ScHfCoZn (110) surface [P4mm], d_slab = 9.0 Å
functional: GGA-PBEsol
work function: 3.84 eV

RuNi5 (010) surface [Pmmn], d_slab = 15.0 Å
functional: r²SCAN
work function: 4.53 eV

ScCoTiSi2 (010) surface [C2/m], d_slab = 5.8 Å
functional: r²SCAN
work function: 4.13 eV

Au3Al2 (0001) surface [R-3m], d_slab = 10.3 Å
functional: LDA
work function: 4.20 eV

Ta4CoSi (101) surface [P4/mcc], d_slab = 3.9 Å
functional: GGA-PBEsol
work function: 4.33 eV

TiMo3 (010) surface [Cmmm], d_slab = 4.5 Å
functional: LDA
work function: 4.98 eV

Sc5GeTe5 [C2/m], (100) surface, 18.1 Å film
functional: SG4
work function: 3.92 eV

FeCo4 (10-10) surface [P-3m1], d_slab = 8.5 Å
functional: HSE06
work function: 4.58 eV